Calculated properties

## SiH$_{3}$ adsorbed at Co/Si-terminated CoSi(100) with 3.2 nm⁻² of pre-adsorbed Me-amd, 1.56 nm² cell, Me-amd: N,N'-dimethylacetamidinate
RPBE//rev-vdW-DF2 results
remark: the same calculation in rev-vdW-DF2 missed its lab check on clean surfaces; the layer has a lower arrangement that the search missed
reaction energy of formation from gaseous SiH$_{4}$ and gaseous H$_{2}$: 0.19 eV

## interstitial O near the interface of SiO2 on the polar faces of Al0.25Ga0.75N, 0.3 Å into the amorphous SiO2 from interface 2, the N face, (000-1), of Al0.25Ga0.75N against SiO2, bonded to 1 Ga + 1 O + 1 Si at charge +2, bonded to 1 Ga + 1 Si at charge -2, Fermi level at the VBM of Al0.25Ga0.75N, against O2 molecules
HISS results
remark: one site in one model; its depth differs with its charge; not checked against measurements
E$_{form}$(q = -1): 3.85 eV

## SiH$_{3}$SiH$_{2}$ on Si-terminated CoSi$_{2}$(111) with 5.4 Co atoms per nm² preadsorbed, surface cell area 1.12 nm²
r2SCAN+rVV10//rev-vdW-DF2 results
remark: the same calculation in rev-vdW-DF2 missed its lab check on clean surfaces; may include the slab's own magnetism
reaction energy of formation from gaseous SiH$_{4}$ and gaseous H$_{2}$: -3.12 eV

## atomic O adsorbed on Mo(321) precovered with 1.2 ethylbenzene per nm², 1.67 nm² cell, PhEt: ethylbenzene
rev-vdW-DF2 results
remark: this method missed its lab check on clean surfaces
reaction energy of formation from gaseous H$_{2}$O and gaseous H$_{2}$: -1.91 eV